First-principles data

Within r2SCAN, cubic CaLiZrIn (No. 216) is found to have a volume of 24.0 Å³/atom.
rhombohedral CaB2ZrO6 (No. 167) was studied in r2SCAN+rVV10, where its volume equals 11.3 Å³/atom.
Within r2SCAN, rhombohedral In3Ga2AsSb4 (No. 160) (under uniaxial strain of -1.5% in the [0001] direction) is found to have a volume of 31.1 Å³/atom.
Within PBEsol, orthorhombic BaAu2SnSe4 (No. 23) is found to have a volume of 28.1 Å³/atom.